* GaGe2LiRu4 (space group P4/mmm): PBEsol volume 13.0 Å³/atom
* FeIrPt6 (space group P-3m1): MACE-MPA-0 (machine-learned potential) volume 15.2 Å³/atom
* AlIn5P3Sb3 (space group Amm2): MACE-MPA-0 (machine-learned potential) volume 24.9 Å³/atom
* Al4LaMg (space group F-43m): HSE06 volume 20.9 Å³/atom